Computed values

compound, space group, system, functional, volume [Å³/atom]
InN5Sc4, Immm, +1.5% isotropic strain within the (001) plane, GGA-PBEsol, 11.7